Computed values

Formula	System	Theory	Remark	Result
bare tungsten(110)	reaction Ru(dmbd)(CO)3 → Ru(dmbd)(CO)2* + CO* (Ru(dmbd)(CO)3 = tricarbonyl(2,3-dimethylbutadiene)ruthenium), lateral cell area 1.13 nm², under 10 Pa of gas	transition-state theory on r²SCAN+rVV10	this method missed its lab check on sticking probabilities	log10 A (s⁻¹), reaction from the adsorbed state, 250 °C 13.0; lg(k/s⁻¹) for the reaction starting from the adsorbed state, 250 °C 9.7
a-SiO2 slab with 4.1 surface OH per nm²	reaction O-H* + Ru(dmbd)(CO)3 → O-Ru(CO)3(dmbd·H)* (Ru(dmbd)(CO)3 = tricarbonyl(2,3-dimethylbutadiene)ruthenium) at a full inhibitor layer of bis(dimethylamino)dimethylsilane (bound by SiMe2(NMe2)2 + H* → SiC4H12N* + C2H7N; 2.1 per nm²), lateral cell area 1.45 nm², under 10 Pa of gas	transition-state theory on r²SCAN+rVV10	not checked against measurements; one patch of a glass that a learned potential made; the slab has a lower form; with estimated vibrations	log10 A (s⁻¹), reaction from the adsorbed state, 250 °C 11.1; lg(k/s⁻¹) for the reaction starting from the adsorbed state, 250 °C -14.7
clean TiN(100)	reaction RuCp2 → C10H9Ru* + H* (by C-H scission, with the H going to the surface's N; RuCp2 = bis(cyclopentadienyl)ruthenium) at a full inhibitor layer of 3-hexyne (bound by hexyne → C6H9* + ½ H2; 2.8 per nm²), lateral cell area 1.78 nm², under 10 Pa of gas	transition-state theory on r²SCAN+rVV10	not checked against measurements; a spectator ligand has slipped on or left its metal; an unconfirmed saddle; its electronic state is in doubt; with estimated vibrations	log10 A (s⁻¹), reaction from the adsorbed state, 250 °C 12.8; lg(k/s⁻¹) for the reaction starting from the adsorbed state, 250 °C -17.5
non-crystalline Si3N4 with 4.3 surface NH2 and 4.3 surface NH per square nanometer	reaction Ru(tmm)(CO)3 → Ru(tmm)(CO)2* + CO (Ru(tmm)(CO)3 = tricarbonyl(trimethylenemethane)ruthenium) at a full inhibitor layer of 1,2,4-triazole (bound by triazole + NH2* → C2H2N3* + NH3; 3.4 per nm²), lateral cell area 1.16 nm², under 10 Pa of gas	transition-state theory on r²SCAN+rVV10	not checked against measurements; a higher saddle may lie on the way; its edge-sharing tetrahedra may be unusually reactive; one patch of a glass that a learned potential made; the slab has a lower form; with estimated vibrations	log10 A (s⁻¹), reaction from the adsorbed state, 250 °C 13.5